[RPBE] oxygen vacancy (V_O) in the vicinity of the SiO₂/Ge(001) interface, 0.5 Å into the amorphous SiO2 from interface 1, total charge 0, reaction: Si-Ge + H2 → Si-H + H-Ge (remark: one path at one site in one model; an end point may not be fully relaxed; may include a change elsewhere in the stack; more than one step, with one saddle converged; not checked against measurements): energy of the transition state relative to the neutral site alone and H2 in the gas = 2.30 eV
[LAK on r2SCAN geometries] In-Ga-O in the amorphous phase (In:Ga at. ratio 1:2), Ga atom (with a share of the trapped electrons; neighbours O at 1.84, 1.95 and 2.05 Å; nearest metal Ga at 2.63 Å; 1.49 Å from the defect) at an O vacancy (charge 0; the missing O was bonded to 3 Ga; nearest metals Ga at 1.5 Å, Ga at 1.5 Å, Ga at 2.4 Å, Ga at 3.0 Å and Ga at 3.0 Å) (remark: such values missed their lab check; a learned potential made the glass): quadrupole coupling C_Q of ⁷¹Ga = -33.6 MHz, field-gradient asymmetry η = 0.42
[HSE06] near-interface Si dangling bond with three C back-bonds at SiO₂ on both polar faces of 4H-SiC, in model 3, 0.6 Å into the 4H-SiC from interface 1, the Si face, (0001), of 4H-SiC against SiO2, total charge 0, reaction: Si• + HF → Si-F + H (remark: one path at one site in one model; the released atom ends up bonded, not free; not checked against measurements): forward barrier = 1.19 eV, reverse barrier = 3.76 eV, reaction energy (final less initial state) = -2.57 eV
[r2SCAN+rVV10] fluorinated m-HfO₂(-111) slab with 18.3 F atoms per nm² of surface, C atom (bonded to H, 2 C and Mg; C-C 1.42 Å, C-Mg 2.31 Å; one of 5 alike) of intact adsorbed MgCp2, coverage 0.76 per nm² (remark: the surface is metastable, as it has a lower form; partly dissociated, with a bond stretched by over 18%; a bond of the surface opens): bond length C-H = 1.08 Å, height above the adsorbate-free surface's top heavy atom = 3.2 Å
[detailed balance with unit sticking on optB88-vdW//rev-vdW-DF2] CH₂CO(ads) on RuAl(110) with Al/Ru termination (remark: the same calculation in rev-vdW-DF2 missed its lab check on binding energies; some starts fell apart, so it may be short-lived): log10 of the desorption rate constant in s⁻¹ (200 °C) = -3.5, log10 of the desorption rate constant in s⁻¹ (300 °C) = 0.2, log10 of the desorption rate constant in s⁻¹ (400 °C) = 2.8
[r2SCAN+rVV10] α-quartz SiO₂(10-10) surface with 7.6 vicinal Si-OH groups per nm², etch step (*O)Si(OH)3 + H2O(g) + H2O(g) → *OH + H2O(g) + Si(OH)4(g) (H2O breaking the last Si-O back bond, with a second H2O as the proton's relay; once the site has reacted with 2 H2O), 1.31 nm² cell (remark: other bonds change too): length of the new O-H bond in the product = 0.96 Å
[harmonic transition-state theory on r2SCAN+rVV10//rev-vdW-DF2] reaction NH* → H* + N* on Al/Co-terminated CoAl(110) precovered with 14.3 Al per nm², 0.91 nm² cell (remark: the same calculation in rev-vdW-DF2 missed its lab check on clean surfaces' barriers; the slab's lower magnetic state isn't used): log10 of the forward rate constant in s⁻¹ (200 °C) = -4.1, log10 of the forward rate constant in s⁻¹ (300 °C) = -1.0, log10 of the forward rate constant in s⁻¹ (400 °C) = 1.1
[r2SCAN+rVV10] H diffusion along the coincidence interface of Ir(111) with two sheets of graphene, matched at 13:16 surface cells, rotated by 13.9°, graphene strained by -0.5% and -0.5% (remark: the same calculation in r2SCAN missed its lab check; an idealized interface): energy of the substitutional H above the most stable state of H there = 1.47 eV, energy of the interstitial H above the most stable state of H there = 0.00 eV
[optB88-vdW//rev-vdW-DF2] reaction Cu(hfac)(cod)(g) + Al(CH3)3(g) → Cu(s) + Al(hfac)(CH3)2(g) + cod(g) + CH3(g), cod: 1,5-cyclooctadiene, hfac: hexafluoroacetylacetonate (remark: this method missed its lab check, putting depositions too far uphill): electronic reaction energy = -0.18 eV, reaction free energy with each gas at 1 bar (200 °C) = -0.93 eV, reaction free energy with each gas at 1 bar (300 °C) = -1.07 eV, reaction free energy with each gas at 1 bar (400 °C) = -1.21 eV
[PBEsol on HSE06 geometries] MgO (Fm-3m), S on O's site, charge +1, spin 1/2, about D2h symmetry, nucleus: Mg with 6 O at 2.07 to 2.18 Å, 4.73 Å from the atom with the most spin, mean of 4 alike (remark: the isotropic part lacks core polarization): isotropic ²⁵Mg hyperfine coupling a = 0.50 MHz, axial ²⁵Mg hyperfine coupling b (A∥ = a + 2b) = -0.13 MHz
[HISS] bixbyite In2O3 (Ia-3), Re on In's site, on the In site with 6 O neighbours at a mean 2.18 Å, net spin 2 μB at charge +2 and 3 μB at charge +1, in a metastable form at charge +2 (remark: such barriers missed their lab check, and real ones can be far lower): classical capture barrier from the configuration-coordinate curves (electron capture at charge +2) = 0.03 eV, Marcus capture barrier (electron capture at charge +2) = 0.04 eV
[PW6B95-D3(BJ)//ωB97X-D3(BJ)] intermediate of the gas-phase oxidative addition Rh(MeCp) + GeH4 → RhH(GeH3)(MeCp), triplet, with both the old and the new bonds (remark: not checked against measurements): enthalpy at 298 K relative to the separated reactants = -109.8 kJ/mol
[r²SCAN] amorphous In-Ga oxide (In:Ga = 1:5), O atom (bonded to 1 In and 2 Ga; 3.60 Å from the defect) at interstitial H (charge -1; as H on metal; nearest metals In at 1.7 Å, Ga at 2.3 Å, Ga at 2.7 Å, Ga at 2.9 Å and Ga at 3.0 Å) (remark: such values missed their lab check; a learned potential made the glass; usually not the lowest form at this charge; includes a lasting rearrangement of the glass): quadrupole coupling C_Q of ¹⁷O = 4.83 MHz, field-gradient asymmetry η = 0.77
[ωB97M-V/C-PCM//B3LYP-D4] Ge–Si bond oxidation reaction between GeH(OH)₂-SiH₃ (cluster representation of SiGe) and the aqueous H₂O₂/HF system, 3 further explicit waters, etchant at 1 mol/L, its parts already together, multistep oxidation (remark: this method missed its lab check; no saddle was found, so a constrained structure stands in for it): Gibbs energy of the second transition state relative to the separated reactants (Si-O forms, 25 °C) = -3.0 kJ/mol, Gibbs energy of the fourth transition state relative to the separated reactants (Si-F breaks, 25 °C) = 18.6 kJ/mol
[PBEsol on HSE06 geometries] diamond-cubic germanium (Fd-3m), V_Ge–Hᵢ center, at the measured lattice, charge 0, spin 1/2, about Cs symmetry, nucleus: H with 1 Ge at 1.54 Å, part of the defect, 2.75 Å from the atom with the most spin (remark: probably depends on the cell's size; sensitive to the k-mesh): net spin on the atom (in its Voronoi cell) = 0.023 electrons
[HSE06] Al₂O₃ on (0001) 4H-SiC, Al atom (bonded to 1 O at 1.79 Å, 1 C at 1.99 Å and 2 Al at 2.57 to 2.59 Å; 1.2 Å from the defect's centre; 1.2 Å into the amorphous Al2O3 from the interface at the C face (000-1) of 4H-SiC) at an O vacancy (charge -1; spin moment 1 μB; 1.8 Å into the amorphous Al2O3 from the interface at the C face (000-1) of 4H-SiC) in a stack (remark: one small model of the interface): intrinsic-atomic-orbital (IAO) charge of Al (ground state) = 0.49 e